Calculated properties

| formula | symmetry | system | measured | functional | remark | result |
|---|---|---|---|---|---|---|
| Cu2HgSnTe4 | I-42m | W substituting for Cu, 1 in 8 | - | DFT (PBEsol) | doubtful | ΔE_sub 3.17 eV |
| Zr2AuGe2(100) surface | No. 127 | 13.6 Å thick | - | MS1 | - | near-Fermi-level density of states (DOS, window half-width ≈ 0.2 eV) 0.541 states/eV per atom |
| Pd4Si(101) surface | No. 125 | 9.1 Å thick | - | optB86b-vdW | doubtful: it includes the strain energy of another functional's geometry | surface energy σ 1.75 J/m^2 |
| ordered BaSn0.5Ge0.5 | No. 38 | - | - | DFT-LDA | - | polycrystalline shear wave velocity 1.774 km/s; Debye temperature from elastic wave velocities 182.0 K |
| KSb | P21/c | Rb substituting for K (next to 2 K and 7 Sb), 1 in 16 | undoped KSb (P21/c): band gap = 0.9 eV | HSE06@PBE | - | calculated maximum bandgap in the neighbourhood of the Fermi energy 1.232 eV; calculated energy gap between occupied and unoccupied states 1.232 eV |
| CaAg2Zn2 | I4/mmm | (100) surface, 4.2 Å film | - | PET-MAD-S 1.6 (machine-learned potential) | - | surface energy σ 0.86 J/m^2 |
| Cd2Zn4SeTe5 | No. 156 | V(Cd)[0] defect (site 2 of 2), 36-atom cell, chemical potentials of the pure elements | - | PET-OMat-S (machine-learned potential) | - | E_form 1.62 eV |
| SrO2 | Cmcm | (100) surface, 5.2 Å film | - | EV93 | - | ionization energy 3.42 eV |
| ZrTi2NbN4 | P4mm | Hf substituting for Ti (site 1 of 2), 1 in 8 | - | optB88-vdW | doubtful: it includes the strain energy of another functional's geometry | ΔE_sub 0.08 eV |
| NiAgF2(11-20) surface | No. 166 | 7.3 Å thick | - | SevenNet-l3i5 (machine-learned potential) | - | surface energy σ 0.66 J/m^2 |
| Rh2Ni5Al7 | No. 10 | Ni(Al)[0] defect (site 4 of 4), 28 atoms/cell | - | DFT (r2SCAN) | - | average outward breathing displacement of the defect's nearest neighbours 0.004 Å; displacement d_max of the most displaced host atom 0.044 Å |
| Ta3PbS6 | No. 193 | Pb(S)[0] defect, 40 atoms/cell | - | DFT (r2SCAN) | - | near-Fermi-level density of states (DOS, window half-width ≈ 0.4 eV) 0.307 states/eV per atom |
| Nb3Ag2(110) surface | No. 139 | 7.1 Å thick | - | WC | doubtful: it includes the strain energy of another functional's geometry | surface energy σ 1.99 J/m^2 |
| Tl4InI5 | - | (010) film, about 10 Å thick, with gold in place of the outermost indium | - | HISS | - | calculated band gap 2.20 eV |
| RaB2SnO6 | R-3 | S substituting for O, 1 in 18 | - | hybrid DFT (HSE06) | - | calculated maximum bandgap in the neighbourhood of the Fermi energy 4.569 eV; calculated energy gap between occupied and unoccupied states 4.569 eV |
| Mn3P(001) surface | No. 63 | 6.9 Å thick | - | r2SCAN+rVV10 | not the ground state | near-Fermi-level density of states (DOS, window half-width ≈ 0.2 eV) 0.588 states/eV per atom; spin polarisation in the vicinity of the Fermi level -24.00 %; maximum site-projected spin moment 4.060 μB |
| Mo2IrCo | No. 123 | Ni(Co) defect, substituted fraction x = 1/8 | - | BEEF-vdW | - | near-Fermi-level density of states (DOS, window half-width ≈ 0.4 eV) 0.812 states/eV per atom |
| Au3AgIn5 | I-4m2 | (100) surface, 9.2 Å film | - | WC | - | workfunction 4.14 eV |
| double perovskite Sr2CuOsO6 | - | - | - | DFT (r2SCAN) | - | calculated band gap 0.00 eV |
| BiGaO3 | R-3 | (11-20) surface, 7.8 Å film | - | r2SCAN+D3(BJ)-ATM | - | ionization energy 6.31 eV |
| Mg2PdSn2 | - | (101) film, about 9 Å thick (on the ordered crystal's own axes) | - | hybrid DFT (HSE06) | - | calculated band gap 0.00 eV |
| GeBi2Te4 | No. 166 | Cd(Bi) defect, substituted fraction x = 1/8 | - | r2SCAN+rVV10 | - | unit-cell parameter a 4.306 Å; c-axis length 41.54 Å; average nearest-neighbor distance at the 6-coordinate dopant site 3.081 Å; ΔV_atom/V_atom -2.410 % |
| ordered In0.25Al0.75Sb(010) surface | No. 8 | 11.1 Å thick | - | DFT-LDA | doubtful: it includes the strain energy of another functional's geometry | surface energy σ 0.67 J/m^2 |
| WCo8(001) surface | No. 139 | 5.2 Å thick | - | hybrid DFT (HSE06) | - | workfunction 4.28 eV |
| Ba3AlN3 | No. 176 | V(Ba)[0] defect, 42 atoms/cell | - | DD-r2SCANH | doubtful | net spin magnetic moment per cell 2 μB |
| MoNi3 | No. 194 | Re(Mo) defect, substituted fraction x = 1/6 | - | AM05 | - | near-Fermi-level density of states (DOS, window half-width ≈ 0.4 eV) 1.130 states/eV per atom |
| Ba3CaZn4Sn4 | C2/m | - | - | optB88-vdW | - | near-Fermi-level density of states (DOS, window half-width ≈ 0.4 eV) 0.298 states/eV per atom |
| CdIn4P4Se(11-20) surface | No. 160 | 6.3 Å thick | - | DFT (r2SCAN) | - | mean nearest-neighbour distance 2.527 Å; film thickness (nucleus to nucleus) 4.623 Å; shortest interatomic distance d_min 2.478 Å |
| Ta2AlC MAX phase | - | - | - | DFT (PBEsol) | - | near-Fermi-level density of states (DOS, window half-width ≈ 0.4 eV) 0.320 states/eV per atom |
| Ag2SnSe3 | No. 44 | - | - | PET-OMat-S (machine-learned potential) | - | ΔEf -0.25 eV per atom |
| Co3Si(010) surface | No. 63 | 7.3 Å thick | - | BEEF-vdW | doubtful: it includes the strain energy of another functional's geometry | surface energy σ 2.51 J/m^2 |
| K2Sc2As2O | No. 139 | As(i)[0] defect, 35-atom cell, chemical potentials of the pure elements | - | SevenNet-l3i5 (machine-learned potential) | doubtful | E_form 1.30 eV |